Simulation summary

With TASK, we obtain for O vacancy in the vicinity of the a-SiO2/a-La2O3 interface (site with 2 La and 1 Si neighbors in amorphous La2O3, 0.5 Å away from interface 1) (remark: one site in one model; shallow levels aren't counted; a nearby site is lower; a lower state of another sort isn't counted; a lower structure may be missing) a stable charge with the Fermi level at the VBM of amorphous La2O3 of 2 e and a stable charge with the Fermi level at the CBM of amorphous La2O3 of 0.00 e.
Calculations on interstitial H near the interface of amorphous La2O3 on amorphous HfO2 (2.6 Å into the amorphous HfO2 from interface 1, bonded to 1 O at charge +1, bonded to 1 Hf + 2 La at charge -1) with HSE06 (remark: one site in one model; shallow levels aren't counted; its depth differs with its charge) yield a stable charge with the Fermi level at the VBM of amorphous La2O3 of 1 e and a stable charge with the Fermi level at the CBM of amorphous La2O3 of -1 e.